Computed values

reaction MoF* → Mo* + F* on Si-terminated tetragonal MoSi2(112) precovered with 12.1 F per nm², 1.24 nm² cell by rev-vdW-DF2 (remark: the barrier may be too high, as the path starts above the reactants' lowest state; the surface itself rearranges; the layer rearranges into a higher form than its reference, and a lower one may exist; may include a further rebuilding of the surface) → transition-state Mo–F bond length for the bond being broken 3.99 Å, magnitude of the imaginary vibrational wavenumber at the saddle point, slab kept rigid 73 cm⁻¹, net adsorbate charge at the transition state from Bader analysis -0.73 e, ΔE$_{ZPE}$‡ for the forward reaction -0.01 eV